First-principles data

RbAg₅Se₃ [P4/nbm] by DFT-r2SCAN -> mean Bader basin volume (Rb) 27.9 Å³, mean Bader basin volume (Ag) 18.8 Å³, mean Bader basin volume (Se) 28.1 Å³
Ta3As [I-4] by DFT-r2SCAN -> mean Bader basin volume (Ta) 16.6 Å³, mean Bader basin volume (As) 18.7 Å³